Computed values

Calculations on Cs₃BiSb₂O₆ in P3̄m1 with r²SCAN + SOC yield a r2SCAN band gap with spin-orbit coupling of 1.17 eV.

With r²SCAN+U, we obtain for calcite-type iron(III) borate a ΔE to next VB (same spin) of 0.33 eV.

With r2SCAN meta-GGA, we obtain for Ti₄In₃Ga in P4/mmm a g(EF) of 0.53 per eV per atom.

Calculations on Sr3Sn2O7 in I4/mmm with r2SCAN meta-GGA yield a principal EFG component Vzz at the Sn site of -3.69 ×10²¹ V/m² and a Sn quadrupolar asymmetry parameter ηQ of 0.00.

With r2SCAN meta-GGA, we obtain for YWFe₆Co₅ in Imm2 a ρλ along the worst axis of 34.7 ×10⁻¹⁶ Ω m² and a transport spin polarisation of 28 %.

With r2SCAN meta-GGA, we obtain for Ga₂TeS₂ in Cc a band center ε_5p − E_VBM of occupied Te states of -2.33 eV, a n(S 3p) per atom summed over filled states of 4.5 and a band center ε_3p − E_VBM of occupied S states of -4.12 eV.

With r2SCAN meta-GGA, we obtain for Co2NiIr2 in P-1 a N(EF) including spin-orbit coupling of 0.96 per eV per atom and an E_coh with spin-orbit coupling of 5.30 eV per atom.

With r2SCAN meta-GGA, we obtain for Sc₆Al₂N in Fm3̄m an Im ε_inter at ħω = 3 eV of 9.1 and an Im ε_inter at ħω = 5 eV of 8.0.